At the r2SCAN+rVV10 level, a top Ga atom (originally bonded to 3 N and 2 Cl) carrying 1 dmae (the surface has 1 Cl fewer; dmae = 2-dimethylaminoethoxide) on GaN(0001) at θ(Cl) = 0.75 ML with respect to top-layer Ga (1.05 nm² cell) (remark: the polar slab has an unscreened field) shows a Ga Bader charge of 1.73 e, a total net charge on the ligands (Bader) of -0.61 e, an outward atomic displacement of Ga of 0.04 Å, a minimum Ga-surface bond length of 1.96 Å and a number of remaining Ga–surface bonds of 4.